DFT results

| Crystal | Symmetry | Case | Method | Result |
|---|---|---|---|---|
| CdSiF6 | R-3 | +1% biaxial strain in the (10-10) plane | DD-PBE0 | theoretical minimum direct band gap 11.58 eV |
| BaTiTa2O8 | No. 164 | constrained to the BaTiV2O8 lattice | DD-r2SCANH | theoretical minimum direct band gap 5.891 eV |
| ordered Sc0.25Ga0.25Al0.5N | No. 25 | (001)-plane biaxial strain: +1% | r2SCAN+rVV10 | theoretical minimum direct band gap 3.115 eV |
| LiHgBr3 | C2/m | +1% biaxial strain in the (001) plane | HSE06+D3(BJ) | theoretical minimum direct band gap 3.016 eV; strain-induced change in total energy 0.500 meV atom⁻¹; average in-plane normal stress (+ tensile, − compressive) 0.282 GPa |
| BiSbTe5 | No. 8 | uniaxially strained by -3% along [010], zero transverse strain | HSE06+D3(BJ) | theoretical minimum direct band gap 0.925 eV |
| Fr2AgScBr2Cl4 | No. 139 | - | DFT-r2SCAN | theoretical minimum direct band gap 3.437 eV |
| RbLiCdO2 | No. 156 | - | DFT-HSE06 | theoretical minimum direct band gap 2.720 eV |
| ZnAlSbTe | No. 160 | - | evGW0@r2SCAN | theoretical minimum direct band gap 2.353 eV |